r2SCAN meta-GGA gives an O atom (bonded to 2 Ga; 2.80 Å from the defect) at an O vacancy holding one H (charge -1; as H on metal; the missing O was bonded to 1 Ga and 3 Zn; nearest metals Ga at 1.5 Å, Zn at 1.7 Å, Zn at 1.8 Å, Zn at 2.0 Å and Ga at 3.3 Å) in amorphous Ga-Zn oxide (Ga:Zn = 1:1) (remark: not checked against measurements; a learned potential made the glass; metals trap two of the electrons, and in HSE06 such forms are almost never as stable as charge +1; without the cell's charged background, about 0.2 eV higher per unit of positive charge; with the core hole its sign may differ) an initial-state O 1s core-level shift (CLS) from the mean O binding energy in the defect-free film of -0.77 eV and a change in the atom's initial-state O 1s binding energy on introducing the defect of -0.21 eV.

HSE06 on r²SCAN geometries predicts that an O atom (neighbours Ga at 1.84 Å (which has 4 O), Ga at 1.88 Å (4 O), In at 2.08 Å (5 O); 3.06 Å from the defect) at interstitial H (charge -1; as H on metal; nearest metals In at 1.7 Å, In at 2.0 Å, Ga at 3.2 Å, Ga at 3.5 Å and In at 3.5 Å) in amorphous indium-gallium oxide (1:1 In:Ga) (remark: such values missed their lab check; a learned potential made the glass; usually not the lowest form at this charge; includes a lasting rearrangement of the glass) has a ¹⁷O quadrupole coupling constant (C_Q) of 6.09 MHz and an EFG asymmetry parameter η of 0.22.

r2SCAN meta-GGA predicts that the Ti vacancy at the coherent twin boundary through the cations on (111) in TiN (Fm-3m) (remark: not checked against measurements; the reference site may not be converged) has a segregation energy at the site closest to the fault plane (negative = bound) of 0.628 eV and an E_seg at the most stable site near the fault, negative for binding of 0.247 eV.

r²SCAN-D4/SMD//B3LYP-D4 gives the aqueous cleavage of the Si-N bond of Si(NHSiH3)2F-NHSiH3 (a cluster model of silicon nitride) by HF with H3O⁺ (3 further explicit waters, etchant at 1 mol/L, its parts already together, associative path) (remark: this method missed its lab check; in ωB97M-V/SMD it lies below a neighboring minimum, so is no barrier from that side) a TS4 Gibbs energy ΔG referenced to the separate reactants at 25 °C (transfer of hydrogen) of -41.8 kJ mol⁻¹.

r²SCAN-D4//ωB97X-D3(BJ) gives the gas-phase ion-pair formation e⁻ + InMe(OSiMe3) → In(OSiMe3)⁺ + CH3⁻ + e⁻ (remark: not checked against measurements) a thermochemical threshold Eth(0 K) of 8.91 eV.

r²SCAN+rVV10 gives the band of the Si-Si stretch of Si bonded to three C and Si (mixed with the motion of the slab's own bonds; one mode per cell) at the reacting site after the step Si-H* + SiMe3(NMe2) → Si-SiMe3* + HNMe2 on dimerized Si(100) slab (2×1 reconstruction, one terminal H per dimer atom) (cell area 1.2 nm²) (remark: the product may have lower forms; less sure, as it couples to atoms that were held) a proportion of the band due to the named motion of 60 %.

r²SCAN+rVV10 gives cation-deficient wurtzite Al0.67Sc0.33N with 4.17% of cation sites vacant to compensate Si on 12.5% of cation sites (cell and ions relaxed to zero stress, single Al24Sc16Si6N48 SQS cell) a mean basal-plane Born effective charge of N (⊥ c) of -2.75 e and a mean BEC of N along c of -2.90 e.

r2SCAN meta-GGA gives polar orthorhombic HfO2 (space group 29) with cation-site Lu at 12.5% and compensating O vacancies on 3.12% of the O sublattice (stress-free, one SQS (Hf28Lu4O62), homogeneous switching, polar layers become spacers and spacers become polar) (remark: not checked against measurements) a ferroelectric switching energy barrier of 50.9 meV per formula unit, an energy offset of the reversed-polarization state from the starting state, without dopant migration of 34.9 meV per formula unit and a ferroelectric polarization Ps along c, half of the total reversal 2P_s of 43.2 μC/cm².

HSE06-D3(BJ)//r²SCAN+rVV10 with a ωB97M-V cluster correction predicts that the etch step (*N)2(*NH)Si(OH) + HF(g) + HF(g) → (*N)2SiF(OH)···*NH2 + HF(g) (HF adding across the Si-N back bond (to *NH), with a second HF as the proton's relay) on β-Si3N4(0001) with 6.0 OH and 6.0 NH per nm² (1.50 nm² cell) (remark: not checked against measurements; the surface is metastable, as it has a lower form) has a total adsorption energy of the two co-adsorbed reactants (negative for exothermic adsorption) of -1.08 eV, an energy of reaction for infinitely separated reactants and products of 0.46 eV, an E(adsorbed products) − E(separated reactants) of -0.12 eV and a desorption energy of the gas-phase product of 0.58 eV.

optB88-vdW//r²SCAN+rVV10 gives the reaction [C2H5O]* + HfI4 → I* + [C2H5O]HfI3 at a full inhibitor layer of ethanol (bound by EtOH → C2H5O* + ½ H2; 6.7 per nm²) on clean (110) facet of W (1.48 nm² supercell) (remark: not checked against measurements; the separated products may be too high) a reaction energy including product desorption, relative to the separated reactants of -0.99 eV.

r²SCAN+rVV10 predicts that P substituting for Si at the coincidence interface of Si-terminated CoSi2(111) with two sheets of graphene (1.10 nm² per solute atom, 3:7 coincidence of surface unit cells, 10.9° in-plane rotation, strain in graphene of 0.1% and 0.1%) (remark: the same calculation in r2SCAN missed its lab check; an idealized interface, with no sites tried inside the graphene) has a ΔW_sep per solute atom (Rice-Wang), solute on the CoSi2 fracture surface, negative for embrittlement of 0.02 eV and a ΔW_sep/A, solute on the CoSi2 fracture surface of 0.00 J/m2.

LAK on r²SCAN geometries gives an O atom (bonded to 4 Zn; 2.97 Å from the defect) at an O vacancy (charge +2; the missing O was bonded to 1 In, 1 Ga and 2 Zn; nearest metals Ga at 2.4 Å, In at 2.5 Å, Zn at 2.5 Å, Zn at 2.8 Å and Ga at 3.2 Å) in amorphous InGaZnO4 of low density (5.53 g/cm³) (remark: such values missed their lab check; a learned potential made the glass) a ¹⁷O quadrupole coupling constant (C_Q) of 2.81 MHz.

r²SCAN with HSE06 band edges predicts that Pb substituting for Hf (Pb_Hf) in HZO (HfZrO4) (P-1) (ordered phase of the alloy) (remark: a further charge may be stable) has a most positive thermodynamically stable charge state of 0.00 e and a lower end of the stable charge-state range of -2 e.

rev-vdW-DF2//r²SCAN+rVV10 gives the reaction SiH4(g) → SiH3* + H* (dissociative adsorption) at the two atoms of one dimer (bare As and bare As) on clean GaAs(001)-c(4×4)β (the dimer is the middle one of its block, 1.28 nm² cell) (remark: r2SCAN+rVV10 missed its lab check on barriers) a transition-state energy relative to the adsorbed state of 1.61 eV, a saddle-point energy relative to the separated reactants of 1.39 eV and an effective energy barrier (largest climb from any state to any later state on the path) of 1.61 eV.

r²SCAN+rVV10 gives a surface O atom (bonded to 2 Hf, and to Mo of the adsorbate; 0.2 Å above the adsorbate-free surface's top heavy atom) beside reacted MoF6 (split into F5Mo (on Hf and O) and F (on Hf)) on pristine monoclinic HfO2(-111) (0.76 nm⁻² coverage) (remark: other products may be lower) a smallest bonded O–Hf distance of 2.34 Å, a longest O-Hf bond distance of 2.36 Å and a d(O–Mo_ads) of 1.80 Å.

scalar-relativistic r²SCAN gives a neutral Si atom interacting with a neutral Os atom in vacuum (spin-polarized (unrestricted), lowest state found) a spin-squared expectation value ⟨S²⟩ at 2 Å of 2.07.

B2GP-PLYP-D3(BJ)//ωB97X-D3(BJ) predicts that the gas-phase dissociative ionization e⁻ + SiMeF3 → SiF3⁺ + CH3 + 2 e⁻ (remark: not checked against measurements) has a thermochemical threshold Eth(0 K) of 13.38 eV.

HSE06 on r²SCAN+rVV10 geometries gives the 180° DW on (11-20) in wurtzite-type Al0.667Sc0.167Ga0.167N (armchair 180° wall, one random site decoration, 240 sites) (remark: not checked against measurements) an areal energy density of the domain wall of 254 mJ/m² and an average domain wall migration barrier per unit area for a one-step advance of a flat wall of 252 mJ/m².

r2SCAN meta-GGA predicts that a regular In-O bond near the interface of amorphous SiO2 on amorphous InGaZnO4 (model 2) (0.2 Å into the amorphous SiO2 from interface 2, total charge 0, reaction: In-O + H2O → In-OH + H-O) (remark: one path at one site in one model; the bonds that change differ from those named; the reactants have a lower arrangement; not checked against measurements) has a ΔE‡ (forward) of 0.73 eV and an energy change of the reaction (products minus reactants) of 0.20 eV.

RPBE on r²SCAN geometries gives an interstitial Co atom (Co_i) in Ta2AlC (P63/mmc) (remark: not checked against measurements) an E_sol(Co) vs. bulk Co of 0.66 eV.

r²SCAN+rVV10 predicts that Mg_2 cluster on the clean α-Al2O3(0001) surface (lowest-energy structure found, unreacted with the surface) (remark: this method missed its lab check) has a −E_form per atom of the adsorbed cluster, relative to isolated adatoms (positive = stable) of -0.13 eV, a single-atom removal energy, referenced to an isolated adatom on the surface of -0.27 eV, an E_f/atom, referenced to the bulk metal of 0.25 eV and an Eb/n relative to isolated gas-phase atoms (positive = bound) of 1.57 eV.

optB88-vdW//rev-vdW-DF2 gives the reaction cyclo[C(CH2CH3)(SiH3)CHCHCHCH]* → (EtCp)* + SiH3* on Ru/Si-terminated CsCl-type RuSi(110) (remark: the same calculation in rev-vdW-DF2 missed its lab check; it probably has a faster way to split) an ETS − EIS, with the adsorbed reactant as initial state of 1.09 eV and an energy of the activated complex relative to the reactant in the gas phase of -1.08 eV.

r2SCAN meta-GGA predicts that the 90° Shockley partial dislocation in gallium antimonide (GaSb) (F-43m) (Burgers vector 1/6⟨112⟩, line along ⟨110⟩, glide plane (111), core structure: glide set, with the double-period reconstruction, dipole array with cores 21 Å apart) (remark: not checked against measurements) has a smallest bond angle in the gallium-core dislocation structure of 91 °, an upper limit of the bond-angle range at the Ga core of 135 °, a (ΔV/V_bulk)_min of the atomic Voronoi cells at the Ga core of -5.5 % and an upper limit of the per-atom Voronoi volume change with respect to the perfect crystal, Ga core of 6.9 %.

transition-state theory on optB88-vdW//r²SCAN+rVV10 (no better than guessing on published processes) predicts that the initial uptake of bis(ethylcyclopentadienyl)ruthenium after the inhibitor butanethiol (100 Pa; a layer with a one-molecule gap in each cell wherever it stays) on clean (100) face of TiN versus amorphous Si3N4 carrying 4.3 NH2 and 4.3 NH groups per square nanometer (gas-phase precursor at a pressure of 10 Pa) (remark: r2SCAN+rVV10 missed its lab check on sticking probabilities; first steps on ideal surfaces, not a film's selectivity; one patch of a glass that a learned potential made; the slab has a lower form; this approach missed its lab check on selectivity; uptake on Si3N4 is rough; uptake on TiN(100) is rough) has an orders of magnitude in uptake-rate ratio, TiN(100) over Si3N4, at 150 °C of -8.9, an orders of magnitude in uptake-rate ratio, TiN(100) over Si3N4, at 250 °C of -7.1 and an orders of magnitude in uptake-rate ratio, TiN(100) over Si3N4, at 350 °C of -5.8.